First-principles data

With optB88-vdW//r²SCAN+rVV10, we obtain for the reaction O-H* + Mo(MeCp)(CO)2(NO) → O-Mo(CO)2(NO)* + MeCpH (Mo(MeCp)(CO)2(NO) = dicarbonyl(methylcyclopentadienyl)(nitrosyl)molybdenum) at a full inhibitor layer of bis(dimethylamino)dimethylsilane (bound by SiMe2(NMe2)2 + H* → SiC4H12N* + C2H7N; 2.1 per nm²), less one molecule per cell, on amorphous SiO2 with 4.1 OH per nm² (1.45 nm² cell) (remark: not checked against measurements; a higher saddle may lie on the way; an unconfirmed saddle; one patch of a glass that a learned potential made; the reference layer relaxed to a lower form; the slab has a lower form) an energy of the transition state with respect to the separated reactants of 0.72 eV, an activation energy from the adsorbed state of 1.74 eV and a ΔE_TS, inhibited minus uninhibited surface, each at its best site of 0.30 eV.
With transition-state theory on r²SCAN+rVV10, we obtain for TiI4 adsorbed on a full inhibitor layer of butanethiol (bound by BuSH → C4H9S* + ½ H2; 5.7 per nm²), less one molecule per cell, on bare Ru(0001) (1.57 nm² cell) (remark: not checked against measurements; the adsorbed precursor is ionized, so this holds only at about one per cell; with estimated vibrations) an Arrhenius parameter E_a of molecular desorption at 400 °C of 1.04 eV, a log₁₀ of the Arrhenius prefactor for desorption of the intact molecule, in s⁻¹, at 400 °C of 17.4, a base-10 logarithm of the rate constant for desorption of the intact molecule in s⁻¹ at 250 °C of 7.3, a base-10 logarithm of the rate constant for desorption of the intact molecule in s⁻¹ at 400 °C of 9.6 and a base-10 logarithm of the rate constant for desorption of the intact molecule in s⁻¹ at 550 °C of 11.0.
With transition-state theory on r²SCAN+rVV10, we obtain for the reaction Ru(acac)2(CO)2 → C12H13O6Ru* + H* (by C-H scission, with the H going to the surface's N; Ru(acac)2(CO)2 = bis(acetylacetonato)dicarbonylruthenium) at a full inhibitor layer of butanethiol (bound by BuSH → C4H9S* + ½ H2; 5.6 per nm²) on bare TiN(100) (1.78 nm² cell, gas at 10 Pa) (remark: not checked against measurements; from a constrained structure, not a true saddle; the final products' energy is unknown; the inhibitors move aside, over an unknown barrier; the reference layer relaxed to a lower form; with estimated vibrations) a log10(net TOF / s⁻¹) at 150 °C, without competing reactions of -63.5, a log10(net TOF / s⁻¹) at 250 °C, without competing reactions of -52.3 and a log10(net TOF / s⁻¹) at 350 °C, without competing reactions of -44.7.
Calculations on tricarbonyl(2,3-dimethylbutadiene)ruthenium adsorbed on amorphous HfO2 with a surface F density of 6.7 nm⁻² (A = 1.19 nm² per cell) with optB88-vdW//r²SCAN+rVV10 (remark: not checked against measurements; one patch of a glass that a learned potential made; the slab has a lower form) yield an adsorption energy of the intact molecule, negative when bound of -1.22 eV.
Calculations on the reaction Zr(NMe2)4 → C8H23N4Zr* + H* (by C-H scission; Zr(NMe2)4 = tetrakis(dimethylamido)zirconium) on model ruthenium native oxide, disordered RuO2 on Ru(0001), OH density 3.8 per nm² (at a gas pressure of 10 Pa, in a 1.57 nm² simulation cell) with transition-state theory on r²SCAN+rVV10 (remark: this method missed its lab check on sticking probabilities; includes a change of the surface's moments; includes a rearrangement of the surface; its electronic state is in doubt; one patch of a glass that a learned potential made; with estimated vibrations) yield a log10 of the frequency factor for reaction of the adsorbed molecule in s⁻¹ at 250 °C of 12.8 and a log10 of the forward rate constant from the adsorbed state (s⁻¹) at 250 °C of -0.7.
Calculations on HfCl4 adsorbed on a full inhibitor layer of diethyl disulfide (bound by Et2S2 → 2 C2H5S*; 2.7 per nm²) on Cu(111) (clean surface) (A = 1.48 nm² per cell) with transition-state theory on rev-vdW-DF2//r²SCAN+rVV10 (remark: not checked against measurements; with estimated vibrations) yield a base-10 logarithm of the rate constant for desorption of the intact molecule in s⁻¹ at 150 °C of 12.8.
With r²SCAN+rVV10, we obtain for MoCl5 adsorbed on a full inhibitor layer of phenol (bound by phenol → C6H5O* + ½ H2; 2.7 per nm²) on W(110) (clean surface) (A = 1.48 nm² per cell) a closest Cl···W contact, Cl of the molecule to W of the surface of 2.66 Å, a Δz of the precursor's Mo from the undisturbed layer's top heavy atom, positive above it of 0.2 Å and a Bader charge of the adsorbate of -1.08 e.
With transition-state theory on rev-vdW-DF2//r²SCAN+rVV10, we obtain for H2 adsorbed on amorphous WO3 with 4.1 OH per nm² (a model of tungsten's native oxide), carrying the product of O-H* + MoCp2H2 → O-MoH2(C5H5)* + CpH (at a gas pressure of 10 Pa, in a 1.46 nm² simulation cell) (remark: not checked against measurements; one patch of a glass that a learned potential made) a log10 θ_mol,eq (fractional, non-reactive) at 250 °C of -8.1.